First-principles data

collision-limit rate theory on ωB97M-V//ωB97X-D3(BJ) gives the gas-phase ligand exchange Ti(N(CH3)2)2Cl2 + AlH3 → TiH(N(CH3)2)Cl2 + AlH2(N(CH3)2) (remark: not checked against measurements; no saddle was found, and the real rate may be far lower; the pair may be trapped as a complex) a common logarithm of an upper bound on the high-pressure-limit reaction probability per collision at 100 °C of -2.0, a common logarithm of an upper bound on the high-pressure-limit reaction probability per collision at 200 °C of -1.3, a common logarithm of an upper bound on the high-pressure-limit reaction probability per collision at 300 °C of -0.8 and a common logarithm of an upper bound on the high-pressure-limit reaction probability per collision at 400 °C of -0.5.
collision-limit rate theory on ωB97M-V//ωB97X-D3(BJ) gives the gas-phase ligand exchange MoO2Cl2 + BH3 → MoH(O)2Cl + BH2Cl (remark: not checked against measurements; no saddle was found, and the real rate may be far lower; a second search found a slower path, over a saddle) a common logarithm of an upper bound on the high-pressure-limit reaction probability per collision at 100 °C of -2.1, a common logarithm of an upper bound on the high-pressure-limit reaction probability per collision at 200 °C of -1.4, a common logarithm of an upper bound on the high-pressure-limit reaction probability per collision at 300 °C of -1.1 and a common logarithm of an upper bound on the high-pressure-limit reaction probability per collision at 400 °C of -0.8.
collision-limit rate theory on ωB97M-V//ωB97X-D3(BJ) gives the gas-phase ligand exchange Ta(CH3)3Cl2 + AlH3 → TaH(CH3)3Cl + AlH2Cl (remark: not checked against measurements; no saddle was found, and the real rate may be far lower) a common logarithm of an upper bound on the high-pressure-limit reaction probability per collision at 100 °C of -1.2, a common logarithm of an upper bound on the high-pressure-limit reaction probability per collision at 200 °C of -0.7, a common logarithm of an upper bound on the high-pressure-limit reaction probability per collision at 300 °C of -0.4 and a common logarithm of an upper bound on the high-pressure-limit reaction probability per collision at 400 °C of -0.2.
collision-limit rate theory on ωB97M-V//ωB97X-D3(BJ) gives the gas-phase formation of AlH(CH3)Cl and AlH2(CH3) from Al(CH3)2Cl and AlH3 via ligand exchange (remark: not checked against measurements; no saddle was found, and the real rate may be far lower; the pair may be trapped as a complex) a common logarithm of an upper bound on the high-pressure-limit reaction probability per collision at 100 °C of -0.1, a common logarithm of an upper bound on the high-pressure-limit reaction probability per collision at 200 °C of -0.1, a common logarithm of an upper bound on the high-pressure-limit reaction probability per collision at 300 °C of -0.1 and a common logarithm of an upper bound on the high-pressure-limit reaction probability per collision at 400 °C of -0.1.
collision-limit rate theory on ωB97M-V//ωB97X-D3(BJ) gives the protolytic elimination of HCl from CuCl + N2H4 to form Cu(NH2NH) in the gas phase (remark: this method missed its lab check on rates; no saddle was found, and the real rate may be far lower; the pair may be trapped as a complex) a common logarithm of an upper bound on the high-pressure-limit reaction probability per collision at 100 °C of -20.6, a common logarithm of an upper bound on the high-pressure-limit reaction probability per collision at 200 °C of -16.2, a common logarithm of an upper bound on the high-pressure-limit reaction probability per collision at 300 °C of -13.3 and a common logarithm of an upper bound on the high-pressure-limit reaction probability per collision at 400 °C of -11.2.
collision-limit rate theory on ωB97M-V//ωB97X-D3(BJ) gives the gas-phase formation of ZrF3I and AlFI2 from ZrF4 and AlI3 via ligand exchange (remark: not checked against measurements; no saddle was found, and the real rate may be far lower; the pair may be trapped as a complex) a common logarithm of an upper bound on the high-pressure-limit reaction probability per collision at 100 °C of -0.2, a common logarithm of an upper bound on the high-pressure-limit reaction probability per collision at 200 °C of -0.1, a common logarithm of an upper bound on the high-pressure-limit reaction probability per collision at 300 °C of -0.1 and a common logarithm of an upper bound on the high-pressure-limit reaction probability per collision at 400 °C of -0.1.
collision-limit rate theory on ωB97M-V//ωB97X-D3(BJ) predicts that the gas-phase formation of Sc(C2H5)Cl2 and Zn(C2H5)Cl from ScCl3 and Zn(C2H5)2 via ligand exchange (remark: not checked against measurements; no saddle was found, and the real rate may be far lower) has a common logarithm of an upper bound on the high-pressure-limit reaction probability per collision at 100 °C of -4.0, a common logarithm of an upper bound on the high-pressure-limit reaction probability per collision at 200 °C of -3.1, a common logarithm of an upper bound on the high-pressure-limit reaction probability per collision at 300 °C of -2.4 and a common logarithm of an upper bound on the high-pressure-limit reaction probability per collision at 400 °C of -2.0.
collision-limit rate theory on ωB97M-V//ωB97X-D3(BJ) gives the gas-phase ligand exchange via proton transfer ScCl3 + (CH3)2NNH2 → Sc(CH3N(CH3)NH)Cl2 + HCl (remark: this method missed its lab check on rates; no saddle was found, and the real rate may be far lower; the pair may be trapped as a complex) a common logarithm of an upper bound on the high-pressure-limit reaction probability per collision at 100 °C of -2.7, a common logarithm of an upper bound on the high-pressure-limit reaction probability per collision at 200 °C of -2.4, a common logarithm of an upper bound on the high-pressure-limit reaction probability per collision at 300 °C of -2.2 and a common logarithm of an upper bound on the high-pressure-limit reaction probability per collision at 400 °C of -2.0.
collision-limit rate theory on ωB97M-V//ωB97X-D3(BJ) gives the gas-phase formation of Sc(C2H5)Br2 and Zn(C2H5)Br from ScBr3 and Zn(C2H5)2 via ligand exchange (remark: not checked against measurements; no saddle was found, and the real rate may be far lower) a common logarithm of an upper bound on the high-pressure-limit reaction probability per collision at 100 °C of -1.5, a common logarithm of an upper bound on the high-pressure-limit reaction probability per collision at 200 °C of -1.1, a common logarithm of an upper bound on the high-pressure-limit reaction probability per collision at 300 °C of -0.8 and a common logarithm of an upper bound on the high-pressure-limit reaction probability per collision at 400 °C of -0.7.
collision-limit rate theory on ωB97M-V//ωB97X-D3(BJ) predicts that the gas-phase protolysis Co(tmeda)Cl2 + HCOOH → Co(tmeda)(HCOO)Cl + HCl (tmeda: tetramethylethylenediamine) (remark: this method missed its lab check on rates; no saddle was found, and the real rate may be far lower; a second search found a slower path, over a saddle) has a common logarithm of an upper bound on the high-pressure-limit reaction probability per collision at 100 °C of -5.2, a common logarithm of an upper bound on the high-pressure-limit reaction probability per collision at 200 °C of -4.4, a common logarithm of an upper bound on the high-pressure-limit reaction probability per collision at 300 °C of -3.9 and a common logarithm of an upper bound on the high-pressure-limit reaction probability per collision at 400 °C of -3.5.
collision-limit rate theory on ωB97M-V//ωB97X-D3(BJ) gives the gas-phase protolysis Co(acac)2 + N2H4 → Co(NH2NH)(acac) + Hacac (Hacac: acetylacetone (enol), acac: acetylacetonate) (remark: this method missed its lab check on rates; no saddle was found, and the real rate may be far lower; a ground state's spin is unsure) a common logarithm of an upper bound on the high-pressure-limit reaction probability per collision at 100 °C of -17.3, a common logarithm of an upper bound on the high-pressure-limit reaction probability per collision at 200 °C of -13.1, a common logarithm of an upper bound on the high-pressure-limit reaction probability per collision at 300 °C of -10.4 and a common logarithm of an upper bound on the high-pressure-limit reaction probability per collision at 400 °C of -8.5.
collision-limit rate theory on ωB97M-V//ωB97X-D3(BJ) gives the gas-phase formation of HfHI3 and BH2I from HfI4 and BH3 via ligand exchange (remark: not checked against measurements; no saddle was found, and the real rate may be far lower) a common logarithm of an upper bound on the high-pressure-limit reaction probability per collision at 100 °C of -14.1, a common logarithm of an upper bound on the high-pressure-limit reaction probability per collision at 200 °C of -10.7, a common logarithm of an upper bound on the high-pressure-limit reaction probability per collision at 300 °C of -8.5 and a common logarithm of an upper bound on the high-pressure-limit reaction probability per collision at 400 °C of -6.9.
collision-limit rate theory on ωB97M-V//ωB97X-D3(BJ) gives the gas-phase formation of NbHF4 and BH2F from NbF5 and BH3 via ligand exchange (remark: not checked against measurements; no saddle was found, and the real rate may be far lower) a common logarithm of an upper bound on the high-pressure-limit reaction probability per collision at 100 °C of -0.4, a common logarithm of an upper bound on the high-pressure-limit reaction probability per collision at 200 °C of -0.3, a common logarithm of an upper bound on the high-pressure-limit reaction probability per collision at 300 °C of -0.2 and a common logarithm of an upper bound on the high-pressure-limit reaction probability per collision at 400 °C of -0.1.
collision-limit rate theory on ωB97M-V//ωB97X-D3(BJ) gives the gas-phase ligand exchange TiBr4 + Al(CH3)2Cl → TiBr3Cl + Al(CH3)2Br (remark: not checked against measurements; no saddle was found, and the real rate may be far lower) a common logarithm of an upper bound on the high-pressure-limit reaction probability per collision at 100 °C of -0.1, a common logarithm of an upper bound on the high-pressure-limit reaction probability per collision at 200 °C of -0.1, a common logarithm of an upper bound on the high-pressure-limit reaction probability per collision at 300 °C of -0.1 and a common logarithm of an upper bound on the high-pressure-limit reaction probability per collision at 400 °C of -0.1.
collision-limit rate theory on ωB97M-V//ωB97X-D3(BJ) predicts that the gas-phase formation of ZrHCl3 and AlH2Cl from ZrCl4 and AlH3 via ligand exchange (remark: not checked against measurements; no saddle was found, and the real rate may be far lower) has a common logarithm of an upper bound on the high-pressure-limit reaction probability per collision at 100 °C of -3.1, a common logarithm of an upper bound on the high-pressure-limit reaction probability per collision at 200 °C of -2.1, a common logarithm of an upper bound on the high-pressure-limit reaction probability per collision at 300 °C of -1.5 and a common logarithm of an upper bound on the high-pressure-limit reaction probability per collision at 400 °C of -1.1.
collision-limit rate theory on ωB97M-V//ωB97X-D3(BJ) predicts that the gas-phase reaction HfCl4 + SiH(OSiH3)3 → Hf(Si(OSiH3)3)Cl3 + HCl (second reactant: a molecular model of a hydride; surface modeled: silica) (remark: not checked against measurements; no saddle was found, and the real rate may be far lower; the new group bends back onto the metal, which a surface may not allow; one step's saddle wasn't found in DFT) has a common logarithm of an upper bound on the high-pressure-limit reaction probability per collision at 100 °C of -31.2, a common logarithm of an upper bound on the high-pressure-limit reaction probability per collision at 200 °C of -24.8, a common logarithm of an upper bound on the high-pressure-limit reaction probability per collision at 300 °C of -20.6 and a common logarithm of an upper bound on the high-pressure-limit reaction probability per collision at 400 °C of -17.7.